Simulation summary

KSc2F7 (space group Cmmm, orthorhombic) by r2SCAN+rVV10 => density 3.15 g/cm3, cohesive energy E_c 5.66 eV per atom
KSr5TaO8 (space group Immm, orthorhombic), ion: Mn4+ by r2SCAN+U, scaled to measurement => Mn⁴⁺ ²E emission energy (r2SCAN+U) 1.90 eV
LaBi (space group Fm-3m, cubic) by r2SCAN+rVV10 => density 7.94 g/cm3, energy relative to competing phases -253 meV/atom, cohesive energy E_c 4.69 eV per atom, Fermi-level density of states 0.08 per eV per atom
Sr2Zn2O2SeS (space group P3m1, trigonal) by r2SCAN => formation energy from the elements -2.03 eV per atom
Pt4AuInP(111) surface (space group P4/mmm, tetragonal) by r2SCAN => work function φ 4.92 eV
BiMgVO5 (space group P21/c, monoclinic) by r2SCAN => density 5.44 g/cm3, energy relative to competing phases -19 meV/atom, cohesive energy E_c 5.22 eV per atom [measured: density 5.455 g/cm³ (powder, calculated from X-ray cell, X-ray diffraction)]
Ba3La4O9 (space group R3, rhombohedral) by r2SCAN => theoretical min. direct gap 3.33 eV
K2Si4O9 (space group P-3, trigonal) by HSE06 => theoretical energy band gap 6.39 eV
ZrNbSn (space group I4/mmm, tetragonal) by r2SCAN => net magnetic moment μ 0.00 Bohr magnetons per atom
Ba2ZnTeO6 (space group R-3m, rhombohedral) by HSE06 => theoretical min. direct gap 3.90 eV
ZrO2: monoclinic ZrO2 with 1 Nb added, and 2 O and 1 Zr removed, in charge state +2, structure 24a4c6 by our DFT code (PBEsol) => energy relative to the starting structure -0.53 eV
RbPbBr3 (space group Cmcm, orthorhombic) by r2SCAN+rVV10 => density 5.00 g/cm3, energy relative to competing phases 8 meV/atom, cohesive energy E_c 3.13 eV per atom
MgAu2S2 (space group P41212) by r2SCAN => density 6.94 g/cm3, energy relative to competing phases 22 meV/atom, cohesive energy E_c 3.61 eV per atom
4H polytype of SiC containing 10^20.5 Al dopant atoms/cm³ after growth at 1725 °C in a 10^−1 bar hydrogen ambient with anion share 0.9 by VASP (PBEsol) (remark: hydrogen from H2 or its compound with the anion, whichever gives it the lower chemical potential) => log10 of the p-type carrier density in 1/cm³ 20.50, log₁₀(compensating charge density/cm⁻³) 17.23, supersaturation (μ − μ_sat) 0.226 eV
BeAl3As3I2 (space group C2221, orthorhombic) by HSE06+D3 => formation energy from the elements -0.54 eV per atom
cubic BaBiO3 (space group Fm-3m, cubic) by HSE06 => theoretical energy band gap 0.38 eV
HfSn2 (space group P6222, hexagonal) by r2SCAN => average volume per atom 22.3 Å^3/atom
21 µm of 3C-C, doped to 2e15 cm⁻³ by PBE bands corrected to HSE06 with PBE electron-phonon scattering, in energy-diffusion and device equations => V_(BR) 3760 V, peak electric field at breakdown 2.45 MV/cm
LaIrGe2 (space group Cmcm), (110) surface by r2SCAN (remark: on (110), nearest to Ge and La) => r2SCAN final-state (FS) energy of CH4 split into neighbouring adsorbates 0.60 eV
HgWO4 (space group C2/c, monoclinic) by r2SCAN+D4 => density 9.19 g/cm3, energy relative to competing phases 6 meV/atom [measured: density 9.212 g/cm³ (monoclinic)]
1T-Nb2CS2 by r2SCAN+rVV10 => sliding barrier ΔE_slide 1.58 meV Å⁻²
LiIr(0001) surface (space group P-6m2, hexagonal) by PBE => surface energy per unit area 1.34 J/m^2
tetragonal Ruddlesden-Popper Sr3Hf2O7 by r2SCAN => formation energy from the elements -3.54 eV per atom
DyZrSb (space group I4/mmm) by r2SCAN+rVV10 (remark: 4f moments left out; the magnetic order is undecided) => net magnetic moment μ 0.05 Bohr magnetons per atom